Simulation summary

We ran hybrid DFT (HSE06) on the (001) surface of Sr3Si2As4 in C2/c (9.3 Å film) and found that its ionisation energy is 4.51 eV.
When a neutral Sb-on-Te antisite (3-fold site) in a sheet of Bi2Sb2Se3Te3 (20-atom cell) is calculated with LAK (remark: doubtful), the ionisation energy is 5.18 eV.